Simulation summary

Q: What does r²SCAN give for V2SiP [Pmn21]?
A: The net magnetic moment μ is 0.01 Bohr magnetons per atom.